Within GGA-PBEsol, Rb3K3Hg3Te2Se [Imm2] (at 3 GPa) (remark: without LO-TO splitting) is found to have a top zone-centre optical mode of 144 cm⁻¹.

Ba2AuP [R3m] was studied in optB88-vdW, where its lowest zone-centre optic mode frequency (negative when imaginary) equals 60.34 cm⁻¹.

Within PET-OMat-S (machine-learned potential), Sr2ZnGa3 [Cm] is found to have an E_form of -0.44 eV atom⁻¹.

Within SevenNet-l3i5 (machine-learned potential), Ba3SrAu2O4Br2 [Cm] is found to have a lowest zone-centre optic mode frequency (negative when imaginary) of 35.82 cm⁻¹.

Within SevenNet-0 (machine-learned potential), BeLiVO4 [I-4] (+2.25% biaxial strain in the (100) plane) is found to have an elastic strain energy of 3.427 meV atom⁻¹ and a mean in-plane stress σ_∥ (positive = tensile) of 2.084 GPa.

Within BEEF-vdW, CdI2-type ZrTe2 is found to have a lowest zone-centre optic mode frequency (negative when imaginary) of 96.04 cm⁻¹.

Within r²SCAN, NaScBi2O6 [R3] is found to have an E_form of -1.89 eV atom⁻¹.

Within GGA-PBEsol, Mo4B2SnGe [P-6m2] is found to have a V/N of 14.0 Å3/atom.

Within GGA-PBEsol, Rb2K2BeAsP [R3m] is found to have a V/N of 34.4 Å3/atom.

Within GGA-PBEsol, Y2Cu3Ga [Cm] is found to have a density of electronic states g(E) within roughly 0.2 eV on either side of the Fermi level of 0.633 states/eV per atom, a G_H of 28.20 GPa, an E_VRH of 76.73 GPa, a ħω_p (directional average) of 3.476 eV, a bulk resistivity × MFP, directional mean of 16.76 10⁻¹⁶ Ω m² and a Hill-averaged Poisson ratio of 0.360.

B3As2Sb [P3m1] (-2.25% biaxial strain in the (10-10) plane, other dimensions held) was studied in GGA-PBEsol, where its computed energy band gap equals 0.42 eV.

Within PET-OMat-S (machine-learned potential), LuSi2NbO8 [I-4m2] is found to have a G_H of 94.71 GPa, an E_VRH of 245.2 GPa, a C11 of 366.4 GPa, a C12 of 56.43 GPa, a C13 of 131.2 GPa and a C33 of 450.1 GPa.

Within r²SCAN, V2Sn [I4/mmm] (-2% biaxial strain in the (100) plane) is found to have a c lattice constant of 8.701 angstrom, a ρ of 7.947 g/cm^3, an average nearest-neighbour interatomic distance of 2.633 angstrom, a minimum first-shell distance around Sn of 2.751 angstrom, a maximum distance from Sn to its first-shell neighbors of 2.804 angstrom and a strain perpendicular to the (100) plane of 2.127 %.

Within PET-MAD-S 1.6 (machine-learned potential), Pb2SeTe [P-6m2] (remark: without LO-TO splitting) is found to have a top zone-centre optical mode of 140 cm⁻¹.

Within PET-OMat-S (machine-learned potential), Sc3Cu2Zn [P4/mmm] is found to have a lowest zone-centre optic mode frequency (negative when imaginary) of 100.1 cm⁻¹.

Within GGA-PBEsol, CaMg2Sb2 [P-3m1] (at 6 GPa) is found to have a bulk elastic modulus of 66 GPa.